Computed values

## 6-layer stack of BN in Ab Bc Ab Ca Ab Bc stacking, stacking sequence read from the bottom up, capital letters denote anions
rev-vdW-DF2 results
remark: not checked against measurements
interlayer spacing between layers 1 and 2 from the bottom (nearest atomic planes): 3.272 Å
interlayer spacing between layers 2 and 3 from the bottom (nearest atomic planes): 3.261 Å
interlayer spacing between layers 3 and 4 from the bottom (nearest atomic planes): 3.257 Å
interlayer spacing between layers 4 and 5 from the bottom (nearest atomic planes): 3.258 Å
interlayer spacing between layers 5 and 6 from the bottom (nearest atomic planes): 3.272 Å

## 4L GaSe (AbbA/CaaC/AbbA/BaaB), stacking sequence read from the bottom up, capital letters denote anions
optB86b-vdW results
remark: not checked against measurements; sensitive to the choice of valence shells
interlayer spacing between layers 1 and 2 from the bottom (nearest atomic planes): 3.212 Å
interlayer spacing between layers 2 and 3 from the bottom (nearest atomic planes): 3.209 Å
interlayer spacing between layers 3 and 4 from the bottom (nearest atomic planes): 3.245 Å

## 6-layer WS2 in AbA BcB CaC BcB CaC BcB stacking, stacking sequence read from the bottom up, capital letters denote anions
rev-vdW-DF2 results
remark: not checked against measurements
interlayer spacing between layers 1 and 2 from the bottom (nearest atomic planes): 3.052 Å
interlayer spacing between layers 2 and 3 from the bottom (nearest atomic planes): 3.051 Å
interlayer spacing between layers 3 and 4 from the bottom (nearest atomic planes): 3.051 Å
interlayer spacing between layers 4 and 5 from the bottom (nearest atomic planes): 3.051 Å
interlayer spacing between layers 5 and 6 from the bottom (nearest atomic planes): 3.051 Å

## a 5-layer stack of InSe in AbbA BccB CaaC BccB AbbA stacking, sites lettered from the bottom, anions in capitals
LDA results
remark: not checked against measurements
interlayer spacing between layers 1 and 2 from the bottom (nearest atomic planes): 2.869 Å
interlayer spacing between layers 2 and 3 from the bottom (nearest atomic planes): 2.870 Å
interlayer spacing between layers 3 and 4 from the bottom (nearest atomic planes): 2.870 Å
interlayer spacing between layers 4 and 5 from the bottom (nearest atomic planes): 2.869 Å